Crystal; Symmetry; Method; Result
C16H16O2S; P-1; HSE06; calculated bandgap 3.43 eV
Mg2Ag9Al4; P-3m1; r2SCAN; resistivity × MFP, worst axis 12.5 ×10⁻¹⁶ Ω m²
CaIr2Ga2; I4/mmm; r2SCAN; "number of electrons in occupied 5d states per Ir atom 8.2; band center ε_5d − EF of occupied Ir states -2.49 eV; number of electrons in occupied 4s states per Ga atom 1.2; band center ε_4s − EF of occupied Ga states -7.18 eV; number of electrons in occupied 4p states per Ga atom 2.4; band center ε_4p − EF of occupied Ga states -3.28 eV"
Sr3CaCu4O8; Pmmm; r2SCAN+U; "E_above_hull 25 meV atom⁻¹; mass density 5.54 g/cm^3"